Computed values

## Ti2SSeTe2 (P3m1, no. 156), with the lattice vectors of Hf2SSeTe2
r²SCAN+D3(BJ) results
average DOS within approximately ±0.4 eV of the Fermi level: 0.595 states/eV per atom

## W3NbS8 (C2/m, no. 12)
r²SCAN+D3(BJ) results
average DOS within approximately ±0.4 eV of the Fermi level: 0.382 states/eV per atom
max. Γ phonon freq. (computed cell): 402.0 1/cm

## ordered Zr0.5Ti2.5Te2 (Cmmm, no. 65)
rVV10 results
average DOS within approximately ±0.4 eV of the Fermi level: 0.874 states/eV per atom
polycrystalline shear modulus in the Voigt-Reuss-Hill approximation: 30.47 GPa
VRH-averaged elastic modulus E: 75.97 GPa
max. Γ phonon freq. (computed cell): 263.7 1/cm
ΔH_mix relative to Zr3Te2 (I4/mmm) and Ti3Te2 (I4/mmm): 17.65 meV per atom
Hill-averaged Poisson ratio: 0.246

## Al3Se2S2 (C2/m, no. 12)
r²SCAN+D3(BJ) results
average DOS within approximately ±0.4 eV of the Fermi level: 0.186 states/eV per atom

## AgIrLa2 (P2_1/m, no. 11)
DFT-r2SCAN results
average DOS within approximately ±0.4 eV of the Fermi level: 0.701 states/eV per atom

## Ni8V3Nb (Immm, no. 71), ε_biax = +1% in the (001) plane, all other strains zero
DFT-PBEsol results
average DOS within approximately ±0.4 eV of the Fermi level: 0.782 states/eV per atom
ΔE vs. the undeformed cell: 3.976 meV per atom
half-trace of the in-plane stress tensor (compression negative): 5.288 GPa

## Pd6Mg4SbAs (C2/m, no. 12)
DFT-HSE06 results
average DOS within approximately ±0.4 eV of the Fermi level: 0.272 states/eV per atom

## Ta4Ti4Se3S (I4mm, no. 107)
r²SCAN+D3(BJ)-ATM results
average DOS within approximately ±0.4 eV of the Fermi level: 0.536 states/eV per atom
ΔH_mix relative to TiTaSe (P4/nmm) and TiTaS (P4/nmm): 2.656 meV per atom

## CaCl2-type ruthenium dioxide
r²SCAN+rVV10 results
average DOS within approximately ±0.4 eV of the Fermi level: 0.608 states/eV per atom

## Al2In4N3Sb3 (P3m1, no. 156)
r²SCAN+D3(BJ) results
average DOS within approximately ±0.4 eV of the Fermi level: 0.198 states/eV per atom

## Sr2PdPtGe6 (Amm2)
DFT-r2SCAN results
average DOS within approximately ±0.4 eV of the Fermi level: 0.320 states/eV per atom
polycrystalline shear modulus in the Voigt-Reuss-Hill approximation: 35.29 GPa
VRH-averaged elastic modulus E: 92.83 GPa
max. Γ phonon freq. (computed cell): 233.6 1/cm
ΔH_mix relative to SrPdGe3 (I4mm) and SrPtGe3 (I4mm): 1.443 meV per atom
Hill-averaged Poisson ratio: 0.315

## Pd3Cu3V2 (C222, no. 21)
mBEEF results
remark: not the ground state
average DOS within approximately ±0.4 eV of the Fermi level: 0.665 states/eV per atom
spin polarization near the Fermi level: 50.60 %
largest local spin magnetic moment μ_spin: 2.012 Bohr magnetons

## In3SeS (P2/m, no. 10)
DFT-PBEsol results
average DOS within approximately ±0.4 eV of the Fermi level: 0.260 states/eV per atom
max. Γ phonon freq. (computed cell): 198.9 1/cm
ΔH_mix relative to In3Se2 (R-3m) and In3S2 (R-3m): 4.634 meV per atom

## Ni2PbO4 (Fd-3m)
DFT-r2SCAN results
average DOS within approximately ±0.4 eV of the Fermi level: 0.234 states/eV per atom
spin polarization near the Fermi level: 61.90 %
largest local spin magnetic moment μ_spin: 1.637 Bohr magnetons

## Pt3V (Fmmm, no. 69)
PBEsol+SOC results
average DOS within approximately ±0.4 eV of the Fermi level: 0.968 states/eV per atom
largest local spin magnetic moment μ_spin: 0.586 Bohr magnetons
max. abs. orbital moment on a single atom: 0.052 Bohr magnetons
observed: Pt3V (phase not stated): ordered moment = 1 μB (for V, 1.7 K, atomically ordered)

## ZnCoZrSc (P4mm, no. 99)
WC results
average DOS within approximately ±0.4 eV of the Fermi level: 0.807 states/eV per atom
spin polarization near the Fermi level: 1.43 %
largest local spin magnetic moment μ_spin: 0.862 Bohr magnetons